DFT results

According to PET-OMat-S (machine-learned potential), Ni2AuGa in Cmmm has a bulk modulus of 159 GPa.
According to r²SCAN+rVV10, Ca2RhNi2 in Immm, No. 71 has a density of states within about 0.2 eV of the Fermi level of 0.553 states/eV per atom.